MnGaF5 (Immm) was studied in r²SCAN+U, where its mean atoms-in-molecules (AIM) charge on Mn equals 1.69 e, its mean atoms-in-molecules (AIM) charge on Ga equals 2.24 e and its mean atoms-in-molecules (AIM) charge on F equals -0.79 e.
monoclinic Ag<sub>2</sub>Mg<sub>3</sub>Sc<sub>4</sub> (#12) was studied in r2SCAN, where its mean atoms-in-molecules (AIM) charge on Mg equals 0.76 e and its mean atoms-in-molecules (AIM) charge on Ag equals -2.17 e.
Within r²SCAN+U, tetragonal U<sub>2</sub>RaNa<sub>2</sub>O<sub>7</sub> (#139) is found to have a mean atoms-in-molecules (AIM) charge on Na of 0.87 e, a mean atoms-in-molecules (AIM) charge on Ra of 1.63 e, a mean atoms-in-molecules (AIM) charge on U of 2.80 e and a mean atoms-in-molecules (AIM) charge on O of -1.28 e.
Within r2SCAN, tetragonal Al<sub>4</sub>Au<sub>3</sub>PtSr<sub>2</sub> (#115) is found to have a mean atoms-in-molecules (AIM) charge on Sr of 1.42 e, a mean atoms-in-molecules (AIM) charge on Pt of -2.05 e, a mean atoms-in-molecules (AIM) charge on Au of -2.40 e and a mean atoms-in-molecules (AIM) charge on Al of 1.61 e.
Within r2SCAN, trigonal RuK<sub>3</sub>O<sub>5</sub> (#152) is found to have a mean atoms-in-molecules (AIM) charge on K of 0.86 e, a mean atoms-in-molecules (AIM) charge on Ru of 2.29 e and a mean atoms-in-molecules (AIM) charge on O of -0.98 e.
Within r²SCAN+rVV10, EuUTe4 (europium uranium telluride) (Imm2) is found to have a mean atoms-in-molecules (AIM) charge on Eu of 1.46 e, a mean atoms-in-molecules (AIM) charge on U of 1.73 e and a mean atoms-in-molecules (AIM) charge on Te of -0.80 e.
Within r2SCAN, Ca2Zn3In5 (Ibam) is found to have a mean atoms-in-molecules (AIM) charge on Ca of 1.41 e, a mean atoms-in-molecules (AIM) charge on Zn of -0.35 e and a mean atoms-in-molecules (AIM) charge on In of -0.35 e.
ScGa2Sn (P4/mmm) was studied in r2SCAN, where its mean atoms-in-molecules (AIM) charge on Sc equals 1.44 e, its mean atoms-in-molecules (AIM) charge on Ga equals -0.46 e and its mean atoms-in-molecules (AIM) charge on Sn equals -0.51 e.
Ba3S2 (R-3m) was studied in r²SCAN+rVV10, where its mean atoms-in-molecules (AIM) charge on Ba equals 1.11 e and its mean atoms-in-molecules (AIM) charge on S equals -1.52 e.
Within r2SCAN, orthorhombic RhMnV<sub>6</sub> (#38) is found to have a mean atoms-in-molecules (AIM) charge on V of 0.44 e, a mean atoms-in-molecules (AIM) charge on Mn of -0.80 e and a mean atoms-in-molecules (AIM) charge on Rh of -1.81 e.
tetragonal NiCo<sub>2</sub>Ge (#123) was studied in r2SCAN, where its mean atoms-in-molecules (AIM) charge on Co equals 0.09 e, its mean atoms-in-molecules (AIM) charge on Ni equals -0.23 e and its mean atoms-in-molecules (AIM) charge on Ge equals 0.04 e.
hexagonal Pb<sub>3</sub>CuZr<sub>5</sub> (#193) was studied in r2SCAN, where its mean atoms-in-molecules (AIM) charge on Zr equals 1.18 e, its mean atoms-in-molecules (AIM) charge on Cu equals -1.29 e and its mean atoms-in-molecules (AIM) charge on Pb equals -1.54 e.
hexagonal Sn<sub>6</sub>V<sub>6</sub>Er (#191) was studied in r2SCAN, where its mean atoms-in-molecules (AIM) charge on Er equals 1.46 e, its mean atoms-in-molecules (AIM) charge on V equals 0.52 e and its mean atoms-in-molecules (AIM) charge on Sn equals -0.76 e.
Within r2SCAN, CoNi3Si4 (Pm) is found to have a mean atoms-in-molecules (AIM) charge on Co of -0.57 e, a mean atoms-in-molecules (AIM) charge on Ni of -0.51 e and a mean atoms-in-molecules (AIM) charge on Si of 0.53 e.
tetragonal Pd<sub>2</sub>Hf<sub>2</sub>Sc (#127) was studied in r2SCAN, where its mean atoms-in-molecules (AIM) charge on Sc equals 1.25 e, its mean atoms-in-molecules (AIM) charge on Hf equals 1.33 e and its mean atoms-in-molecules (AIM) charge on Pd equals -1.95 e.
monoclinic Au<sub>3</sub>Sb<sub>2</sub> (#15) was studied in r2SCAN, where its mean atoms-in-molecules (AIM) charge on Au equals -0.41 e and its mean atoms-in-molecules (AIM) charge on Sb equals 0.61 e.
tetragonal AlZrMg<sub>2</sub> (#123) was studied in r2SCAN, where its mean atoms-in-molecules (AIM) charge on Zr equals -0.18 e and its mean atoms-in-molecules (AIM) charge on Al equals -2.10 e.
Within r2SCAN, orthorhombic Al<sub>4</sub>Ga<sub>4</sub>Ca<sub>3</sub> (#71) is found to have a mean atoms-in-molecules (AIM) charge on Ca of 1.33 e, a mean atoms-in-molecules (AIM) charge on Ga of -1.62 e and a mean atoms-in-molecules (AIM) charge on Al of 0.62 e.
monoclinic CuRa<sub>2</sub>Cl<sub>6</sub> (#14) was studied in r²SCAN+U+rVV10, where its mean atoms-in-molecules (AIM) charge on Ra equals 1.66 e, its mean atoms-in-molecules (AIM) charge on Cu equals 1.01 e and its mean atoms-in-molecules (AIM) charge on Cl equals -0.72 e.
Within r2SCAN, tetragonal Al<sub>7</sub>IrY<sub>2</sub>Ge<sub>4</sub> (#113) is found to have a mean atoms-in-molecules (AIM) charge on Y of 1.65 e, a mean atoms-in-molecules (AIM) charge on Ir of -5.15 e, a mean atoms-in-molecules (AIM) charge on Al of 1.53 e and a mean atoms-in-molecules (AIM) charge on Ge of -2.21 e.
cubic Zn<sub>4</sub>B<sub>6</sub>O<sub>13</sub> (#217) was studied in r2SCAN, where its mean atoms-in-molecules (AIM) charge on Zn equals 1.36 e, its mean atoms-in-molecules (AIM) charge on B equals 2.44 e and its mean atoms-in-molecules (AIM) charge on O equals -1.55 e.
triclinic C<sub>12</sub>H<sub>18</sub>Br<sub>2</sub>N<sub>2</sub>O<sub>2</sub> (#2) was studied in r²SCAN+rVV10, where its mean atoms-in-molecules (AIM) charge on C equals 0.21 e, its mean atoms-in-molecules (AIM) charge on H equals 0.23 e, its mean atoms-in-molecules (AIM) charge on O equals -1.24 e, its mean atoms-in-molecules (AIM) charge on N equals -1.34 e and its mean atoms-in-molecules (AIM) charge on Br equals -0.74 e.
monoclinic Ag<sub>2</sub>BaSiTe<sub>2</sub>Se<sub>2</sub> (#5) was studied in r²SCAN+rVV10, where its mean atoms-in-molecules (AIM) charge on Ag equals 0.21 e, its mean atoms-in-molecules (AIM) charge on Ba equals 1.46 e, its mean atoms-in-molecules (AIM) charge on Si equals 1.62 e, its mean atoms-in-molecules (AIM) charge on Te equals -0.65 e and its mean atoms-in-molecules (AIM) charge on Se equals -1.10 e.
orthorhombic CoMg<sub>3</sub>O<sub>4</sub> (#65) was studied in r²SCAN+U, where its mean atoms-in-molecules (AIM) charge on Mg equals 1.75 e, its mean atoms-in-molecules (AIM) charge on Co equals 1.33 e and its mean atoms-in-molecules (AIM) charge on O equals -1.64 e.
Within r2SCAN, orthorhombic AlZn<sub>5</sub>Cu<sub>6</sub> (#65) is found to have a mean atoms-in-molecules (AIM) charge on Cu of -0.38 e, a mean atoms-in-molecules (AIM) charge on Zn of 0.16 e and a mean atoms-in-molecules (AIM) charge on Al of 1.49 e.
tetragonal IrRu<sub>3</sub>La<sub>2</sub>Ge<sub>4</sub> (#115) was studied in r2SCAN, where its mean atoms-in-molecules (AIM) charge on La equals 1.61 e, its mean atoms-in-molecules (AIM) charge on Ru equals -0.56 e, its mean atoms-in-molecules (AIM) charge on Ir equals -1.03 e and its mean atoms-in-molecules (AIM) charge on Ge equals -0.13 e.
Within r2SCAN, rhombohedral rubidium metaborate (RbBO<sub>2</sub>) (#167) is found to have a mean atoms-in-molecules (AIM) charge on Rb of 0.87 e, a mean atoms-in-molecules (AIM) charge on B of 2.40 e and a mean atoms-in-molecules (AIM) charge on O of -1.64 e.
orthorhombic CuMgP (#62) was studied in r2SCAN, where its mean atoms-in-molecules (AIM) charge on Mg equals 1.66 e, its mean atoms-in-molecules (AIM) charge on Cu equals 0.04 e and its mean atoms-in-molecules (AIM) charge on P equals -1.71 e.
monoclinic potassium hexachlorohafnate(IV) (K<sub>2</sub>HfCl<sub>6</sub>) (#14) was studied in r²SCAN+rVV10, where its mean atoms-in-molecules (AIM) charge on K equals 0.88 e, its mean atoms-in-molecules (AIM) charge on Hf equals 2.49 e and its mean atoms-in-molecules (AIM) charge on Cl equals -0.71 e.
Y2NiCu3Ga4 (P-4m2) was studied in r2SCAN, where its mean atoms-in-molecules (AIM) charge on Y equals 1.74 e, its mean atoms-in-molecules (AIM) charge on Ni equals -0.58 e, its mean atoms-in-molecules (AIM) charge on Cu equals -0.64 e and its mean atoms-in-molecules (AIM) charge on Ga equals -0.24 e.
trigonal VTi<sub>2</sub>Ba<sub>3</sub>O<sub>8</sub> (#164) was studied in r²SCAN+U, where its mean atoms-in-molecules (AIM) charge on Ba equals 1.57 e, its mean atoms-in-molecules (AIM) charge on Ti equals 2.18 e, its mean atoms-in-molecules (AIM) charge on V equals 1.59 e and its mean atoms-in-molecules (AIM) charge on O equals -1.34 e.
monoclinic Pt<sub>4</sub>RhTi (#12) was studied in r2SCAN, where its mean atoms-in-molecules (AIM) charge on Ti equals 1.67 e, its mean atoms-in-molecules (AIM) charge on Rh equals 0.03 e and its mean atoms-in-molecules (AIM) charge on Pt equals -0.43 e.